WIr3 (space group Pm-3m), (111) surface, 8.9 Å film
functional: SOGGA
work function: 5.4 eV

marcasite-type ruthenium dinitride, In(Ru), substituted fraction x = 1/8
functional: MACE-MPA-0 (machine-learned potential)
substitution energy: 0.3 eV